DFT results

YInGa2Br6 (R3) | r²SCAN+rVV10 shifted to the HSE06 gap | direct-transition absorption onset at α = 1 × 10⁴ cm⁻¹ 3.66 eV | calculated energy difference ΔE (absorption onset minus band gap) 0.06 eV | direct-transition absorption onset at α = 10 × 10⁴ cm⁻¹ 3.85 eV | coefficient of direct absorption for 589 nm light 0.00 per μm | ideal solar cell efficiency η (thickness L = 0.5 μm, direct absorption) 0.7 %
LiEuAs2O7 (P1) | r²SCAN shifted to the HSE06 gap | direct-transition absorption onset at α = 1 × 10⁴ cm⁻¹ 3.88 eV | calculated energy difference ΔE (absorption onset minus band gap) 0.06 eV | direct-transition absorption onset at α = 10 × 10⁴ cm⁻¹ 8.30 eV | coefficient of direct absorption for 589 nm light 0.00 per μm | ideal solar cell efficiency η (thickness L = 0.5 μm, direct absorption) 0.1 %
Na2YScS4 (P2/m, no. 10) | r²SCAN shifted to the HSE06 gap | direct-transition absorption onset at α = 1 × 10⁴ cm⁻¹ 3.75 eV | calculated energy difference ΔE (absorption onset minus band gap) 0.82 eV | direct-transition absorption onset at α = 10 × 10⁴ cm⁻¹ 3.90 eV | coefficient of direct absorption for 589 nm light 0.00 per μm | ideal solar cell efficiency η (thickness L = 0.5 μm, direct absorption) 1.3 %
RaB2H6 (R3m, no. 160) | r²SCAN+rVV10 shifted to the HSE06 gap | direct-transition absorption onset at α = 1 × 10⁴ cm⁻¹ 5.22 eV | calculated energy difference ΔE (absorption onset minus band gap) 0.41 eV | direct-transition absorption onset at α = 10 × 10⁴ cm⁻¹ 5.83 eV | coefficient of direct absorption for 589 nm light 0.00 per μm | ideal solar cell efficiency η (thickness L = 0.5 μm, direct absorption) 0.0 %